We ran PW6B95-D3(BJ)//ωB97X-D3(BJ) on the gas-phase reaction NH3 + cyclo[OSiH2OSiH2] → NH2SiH2OSiH2OH (second reactant: a molecular model of a siloxane ring of two Si; surface modeled: silica) (remark: not checked against measurements) and found that its ΔH$_{rxn}$ at 298 K is -76.1 kJ/mol. When Sn on Ga's site in beta-Ga2O3 in C2/m (octahedral Ga site, charge +1, no free-carrier scattering, 1e20 defects/cm³, averaged over directions) is calculated with HSE06 (partly with r2SCAN force constants) + T-matrix and Boltzmann transport (remark: the same calculation in r2SCAN missed its lab check on dopants that give free carriers), the κ$_{lat}$ at room temperature with the defects modeled as pure mass disorder is 15.6 W/mK. We ran r2SCAN+rVV10 on polar orthorhombic (Pca21) Hf0.5Zr0.5O2 with Eu on 6.25% of the cation sites and compensating vacancies on 1.56% of the O sites (stress-free, one quasi-random Hf15Zr15Eu2O63 cell) (remark: not checked against measurements) and found that its bulk modulus K (VRH) is 209 GPa and its Hill average of the shear modulus, μ$_H$ is 104 GPa. When O on N's site next to a vacancy of N in wurtzite GaN in P63mc (charge 0, atom: O with 4 Ga at 1.93 to 2.20 Å, part of the defect) is calculated with r2SCAN meta-GGA, the ground-state q$_{Bader}$(O) is -1.33 e.